r2SCAN+rVV10 run on PuAgNaCl6 [P-31c, #163] finished: magnetisation μ0M = 0.20 T